product complex of the gas-phase ligand exchange SiHCl3 + Al(N(CH3)2)3 → SiCl3N(CH3)2 + AlH(N(CH3)2)2, singlet spin state / ωB97M-V//ωB97X-D3(BJ) (remark: not checked against measurements) / enthalpy minus the summed enthalpies of the isolated reactants, all at 298 K -62.0 kJ/mol